Simulation summary

W2TiMoSe8 in Pmm2 (+1% biaxial strain in the (010) plane) was studied in GFN1-xTB (tight binding) (remark: doubtful: it relaxed to a cell whose proportions differ from the given one's by over 8%), where its density of states within about 0.4 eV of the Fermi level equals 0.402 states/eV per atom, its energy relative to the unstrained cell equals 1.797 meV/atom and its mean in-plane stress, positive in tension equals 1.480 GPa.